DFT results

## monoclinic V₂LiNaO₆(001) surface [C2/c, no. 15], slab thickness = 10.7 Å
DFT (PBEsol) results
ionization energy: 7.44 eV

## orthorhombic indium(I) iodide(001) surface [Cmcm, no. 63], slab thickness = 7.0 Å
DFT (PBEsol) results
ionization energy: 5.25 eV

## Sn₃SSe₅, two-dimensional (2D) nanosheet
DFT (PBEsol) results
remark: doubtful
ionization energy: 5.96 eV

## InGa3Se4 [P21/m], sheet, 2 layers
r2SCAN+D3(BJ) results
ionization energy: 5.83 eV

## orthorhombic PbSiGe₂(100) surface [Pmn2₁, no. 31], slab thickness = 4.2 Å
DFT (PBE) results
ionization energy: 4.34 eV

## trigonal GaInNAs(112̄0) surface [P3m1, no. 156], slab thickness = 7.4 Å
DFT (PBEsol) results
ionization energy: 4.67 eV

## Sc₂SeTe₂, neutral Te vacancy (V_{Te}) (6-fold site) in a sheet, periodic cell with 35 atoms
DFT (PBEsol) results
remark: doubtful
ionization energy: 5.08 eV

## 1T-platinum disulfide, two-dimensional (2D) nanosheet, number of layers: 3
DFT (PBE) results
ionization energy: 5.49 eV

## w-BN [P63mc], (11-20) surface, 3.8 Å film
HSE06@PBE results
ionization energy: 7.08 eV

## trigonal ordered CdS₀.₅Se₀.₅(112̄0) surface [P3m1, no. 156], slab thickness = 8.6 Å
DFT (PBE) results
ionization energy: 5.98 eV

## orthorhombic ordered Si₀.₅Ge₀.₅(010) surface [Ama2, no. 40], 11.1 Å thick hydrogen-passivated film
DFT (PBE) results
ionization energy: 4.76 eV

## trigonal ordered ZnS₀.₅Se₀.₅(112̄0) surface [P3m1, no. 156], slab thickness = 7.9 Å
DFT (PBE) results
ionization energy: 6.03 eV

## ScCu3In2O6 [C2/m], (010) surface, 14.8 Å film
HSE06 hybrid DFT results
ionization energy: 4.79 eV

## Ga₅InTe₅Se, two-dimensional (2D) nanosheet
DFT (PBE) results
remark: doubtful
ionization energy: 5.27 eV

## monoclinic Sc₂InBN₄(010) surface [Cm, no. 8], slab thickness = 5.2 Å
DFT (PBE) results
remark: doubtful: the cells may differ in a second way, such as a distortion that only some of them made, so their differences needn't come from the stated change
ionization energy: 3.91 eV

## orthorhombic GaInAsP(010) surface [Pmc2₁, no. 26], slab thickness = 21.5 Å
DFT (PBE) results
ionization energy: 4.81 eV

## orthorhombic ordered Sc₀.₆Al₀.₄N(001) surface [Immm, no. 71], slab thickness = 7.6 Å
SCAN results
ionization energy: 3.24 eV

## lonsdaleite silicon(101̄0) surface, 13.3 Å thick hydrogen-passivated film
DFT-LDA results
ionization energy: 4.47 eV

## BC8 carbon(001) surface, 8.9 Å thick hydrogen-passivated film
HSE06@PBE results
ionization energy: 4.00 eV

## 2H-tin disulfide [P3̄m1, no. 164], two-dimensional (2D) nanosheet, number of layers: 3
DFT-LDA results
ionization energy: 6.64 eV
experiment: SnS2 (P-3m1): ionisation energy = 6.54 eV

## trigonal WSSe [P3̄m1, no. 164], two-dimensional (2D) nanosheet, number of layers: 4
PBE+D3(BJ) results
ionization energy: 4.44 eV

## beta-Ga2O3 [C2/m], (100) surface, 11.9 Å film
PBE+D3(BJ) results
ionization energy: 7.16 eV

## trigonal ordered AlP₀.₅Sb₀.₅(112̄0) surface [P3m1, no. 156], slab thickness = 4.1 Å
DFT (PBEsol) results
ionization energy: 5.52 eV

## trigonal ordered In₀.₅Ga₀.₅Sb(112̄0) surface [P3m1, no. 156], slab thickness = 9.1 Å
r2SCAN+D4 results
ionization energy: 4.98 eV

## B3 magnesium oxide(110) surface, slab thickness = 4.9 Å
AM05 results
ionization energy: 4.88 eV
experiment: MgO (Fm-3m): ionisation energy = 9.1 eV (UPS)

## polar orthorhombic zirconia(100) surface, slab thickness = 10.5 Å
HSE06@PBE results
ionization energy: 8.54 eV

## tetragonal ordered Ge₀.₅Si₀.₅O₂(110) surface [I4₁md, no. 109], slab thickness = 8.6 Å
PBEsol+D3(BJ) results
ionization energy: 8.30 eV

## monoclinic GaAl₂Li₃O₆(010) surface [C2/m, no. 12], slab thickness = 8.5 Å
DFT (PBE) results
ionization energy: 6.01 eV

## InAlZnO4 [R3m], (11-20) surface, 8.2 Å film
DFT (PBE) results
ionization energy: 6.05 eV

## Ruddlesden-Popper ZrBa₂S₄(100) surface, slab thickness = 12.3 Å
DFT (PBEsol) results
ionization energy: 4.51 eV

## rhombohedral ScSbSeTe₂ [R3m, no. 160], two-dimensional (2D) nanosheet, 1L nanosheet
optB88-vdW results
remark: doubtful
ionization energy: 5.93 eV

## monoclinic InAgI₄ [P2/m, no. 10], two-dimensional (2D) nanosheet, 1L nanosheet
HSE06@PBE results
ionization energy: 6.29 eV